Computed values

[r2SCAN+rVV10] AuSn2SiAs3 in P1, no. 1: ΔE vs. competing phases = 46 meV per atom, density of states at the Fermi level = 0.21 per eV per atom
[r2SCAN+U] Fe2ScVO6 in R3, no. 146: ΔE vs. competing phases = 30 meV per atom
[r2SCAN] K2BaBi3MnFe5O15 in P-1, no. 2: ΔE vs. competing phases = 25 meV per atom
[r2SCAN] Th14Hf7TiO44 in P1, no. 1: ΔE vs. competing phases = 41 meV per atom
[r2SCAN] ZnAl2B2ON4 in P21: ΔE vs. competing phases = 56 meV per atom
[HSE06] LiCd2InTe4 in Pmn21: ΔE vs. competing phases = 2 meV per atom
[r2SCAN+U] LiCu3Mn5O12 in I212121: ΔE vs. competing phases = 22 meV per atom
[r2SCAN+U] Co2Fe6VO8(PO4)3 in C2: ΔE vs. competing phases = 25 meV per atom
[r2SCAN+rVV10] AgZn3ScSe5 in P3m1, no. 156: ΔE vs. competing phases = 21 meV per atom
[r2SCAN+rVV10] WNi3P5 in Pm, no. 6: ΔE vs. competing phases = 38 meV per atom, density of states at the Fermi level = 0.28 per eV per atom
[r2SCAN+U] barium cuprate (BaCuO2) in Pnma, no. 62: ΔE vs. competing phases = 26 meV per atom
[r2SCAN] Fe3AlC in R-3m: ΔE vs. competing phases = 118 meV per atom, density of states at the Fermi level = 0.64 per eV per atom